First-principles data

Calculations on Ba3In2 [P43212, No. 96] with DFT (r2SCAN) yield a magnetisation of 0.027 T and a spin polarisation at Fermi level of 29 %.

With r²SCAN+U+rVV10, we obtain for MnUCl6 [P-31c, No. 163] a magnetisation of 0.37 T.

With r²SCAN+U, we obtain for Tl2AgPuCl6 [P21/c] a magnetisation of 0.20 T.

With DFT (r2SCAN), we obtain for Ag2ZnSbS4 [I-4, No. 82] a magnetisation of 0.050 T and a spin polarisation at Fermi level of 29 %.

With r²SCAN+U, we obtain for BaZnTiF7 [P21/c] a magnetisation of 0.087 T.

With r²SCAN+U, we obtain for FeSnIrO6 [P-31c, No. 163] a magnetisation of 0.35 T and a spin polarisation at Fermi level of 100 %.

With r²SCAN+rVV10, we obtain for K4LaNp3S8 [R-3m] a magnetisation of 0.32 T.

Calculations on La2AuGe [P21/m, No. 11] with DFT (r2SCAN) yield a magnetisation of 0.060 T and a spin polarisation at Fermi level of 20 %.